DFT-HSE06 gives a pair made of O at the N position and Si at the B position in hexagonal boron nitride (at the measured lattice, charge -1, spin 1/2, about C1 symmetry, nucleus: B with 3 N at 1.43 to 1.46 Å, 2.69 Å from the atom with the most spin) (remark: this charge is never the stable one; in a test radical the isotropic part was over 25% off the all-electron value) a principal ¹¹B hyperfine value (smallest in size) of 10.7 MHz, a principal ¹¹B hyperfine value (middle in size) of 11.5 MHz, a principal ¹¹B hyperfine value (largest in size) of 14.0 MHz and a core-polarization part of the isotropic ¹¹B hyperfine coupling of -0.41 MHz.